TaN [P-62m], dissolved La, rich limits set by the pure elements or spontaneous vacancies, ignoring other compounds / DFT (r2SCAN) (remark: this method missed its lab check; may not be converged with the cell's size; this route is in doubt) / activation energy for Ta-vacancy-mediated diffusion at equilibrium under Ta-rich conditions, referenced to the most stable site 7.53 eV / equilibrium activation energy for diffusion by the Ta vacancy mechanism, relative to its most stable site (N-rich limit) 4.83 eV
β-Mo2N(001) surface reaction MoNBr(ad) + H(ad) → MoN(ad) + HBr(ad) (Mo/N termination) / rev-vdW-DF2 (remark: this method puts whole depositions too far uphill) / ΔE_rxn (species adsorbed separately) 2.63 eV